Simulation summary

| Formula | System | Method | Remark | Result |
|---|---|---|---|---|
| HN(CH₃)₂* → CH₃NHCH₂* + H* on W(110) | - | optB88-vdW//rev-vdW-DF2 | the same calculation in rev-vdW-DF2 missed its lab check | forward activation barrier from the adsorbed reactant 0.69 eV; transition-state energy relative to the gas-phase reactant -0.74 eV |
| CH₂CHCH* → CHCHCH* + H* on the Si-terminated C54-TiSi₂(111) surface | - | rev-vdW-DF2 | this method missed its lab check; the surface itself rearranges | forward activation barrier from the adsorbed reactant 0.72 eV |
| the reaction SiF2I2* → SiFI2* + F* on Si-terminated MnP-type RhSi(011) (axes b < a < c) | - | r2SCAN+rVV10//rev-vdW-DF2 | the same calculation in rev-vdW-DF2 missed its lab check; the path may rise further; only an estimate, as no saddle converged; further bonds break past the saddle | forward activation barrier from the adsorbed reactant 0.17 eV; transition-state energy relative to the gas-phase reactant -0.56 eV |
| c-C5(ads) → CCCCC(ads) on Rh(211) | ring-C5: a ring of bare carbon atoms | RPBE//rev-vdW-DF2 | the surface itself rearranges | forward activation barrier from the adsorbed reactant 0.63 eV |
| C₂H₂* → 2 CH* on Si-terminated Mo₅Si₃(110) | - | optB88-vdW//rev-vdW-DF2 | the same calculation in rev-vdW-DF2 missed its lab check | forward activation barrier from the adsorbed reactant 1.63 eV; transition-state energy relative to the gas-phase reactant -1.02 eV |
| Rh(C₂H₅)(CO)₂* → Rh(C₂H₄)(CO)₂* + H* on Al/Rh-terminated RhAl(110) | - | rev-vdW-DF2 | this method missed its lab check; the barrier may be too low, as DFT didn't follow the whole path | forward activation barrier from the adsorbed reactant 0.38 eV |
| CH₃N(CH)CH₂* → CH₃N(CH)CH* + H* on Ir(111) | - | r2SCAN+rVV10//rev-vdW-DF2 | the same calculation in rev-vdW-DF2 missed its lab check | forward activation barrier from the adsorbed reactant 0.52 eV |
| F atom transfer from adsorbed SiFI₃ to the Si-terminated CoSi₂(111) surface, leaving SiI₃* | - | rev-vdW-DF2 | this method missed its lab check; a lower path, on which other bonds change too, may exist; only an estimate, as no saddle converged; further bonds break past the saddle | forward activation barrier from the adsorbed reactant 1.25 eV; transition-state energy relative to the gas-phase reactant 0.59 eV |